First-principles data

[DFT-r2SCAN] La2Pd2Sb in P4/mbm: mean La Bader volume = 22.1 Å^3, mean Pd Bader volume = 23.6 Å^3, mean Sb Bader volume = 32.2 Å^3
[r2SCAN+U] NiGaTeO6 in P-31c: mean Ni Bader volume = 9.0 Å^3, mean Ga Bader volume = 6.9 Å^3, mean Te Bader volume = 8.5 Å^3, mean O Bader volume = 11.9 Å^3
[DFT-r2SCAN] Mg15Sn in P-6m2: mean Mg Bader volume = 16.0 Å^3, mean Sn Bader volume = 53.6 Å^3
[r2SCAN+rVV10] Tl4Ag6S5 in P31m: mean Tl Bader volume = 29.3 Å^3, mean Ag Bader volume = 21.3 Å^3, mean S Bader volume = 24.4 Å^3
[r2SCAN+rVV10] H2SO4 (sulfuric acid) in C2/c: mean H Bader volume = 1.4 Å^3, mean S Bader volume = 3.5 Å^3, mean O Bader volume = 16.5 Å^3
[DFT-r2SCAN] La2Rh3Ge5 in Ibam: mean La Bader volume = 20.9 Å^3, mean Rh Bader volume = 19.6 Å^3, mean Ge Bader volume = 17.6 Å^3
[DFT-r2SCAN] Zn2Sn3O8 in C2/m: mean Zn Bader volume = 10.9 Å^3, mean Sn Bader volume = 10.1 Å^3, mean O Bader volume = 13.6 Å^3
[DFT-r2SCAN] Ca3Ga3N5 in P-1: mean Ca Bader volume = 12.8 Å^3, mean Ga Bader volume = 9.8 Å^3, mean N Bader volume = 16.8 Å^3
[DFT-r2SCAN] CeRuIn in C2/m: mean Ce Bader volume = 21.8 Å^3, mean Ru Bader volume = 22.1 Å^3, mean In Bader volume = 24.1 Å^3
[DFT-r2SCAN] MgAg2Ga6 in P21/c: mean Mg Bader volume = 7.9 Å^3, mean Ag Bader volume = 21.2 Å^3, mean Ga Bader volume = 19.5 Å^3
[DFT-r2SCAN] LiSr3SbO6 in R-3c: mean Li Bader volume = 3.5 Å^3, mean Sr Bader volume = 16.6 Å^3, mean Sb Bader volume = 8.7 Å^3, mean O Bader volume = 15.5 Å^3
[DFT-r2SCAN] Pd8In2P in P4/mmm: mean Pd Bader volume = 16.3 Å^3, mean In Bader volume = 14.7 Å^3, mean P Bader volume = 12.5 Å^3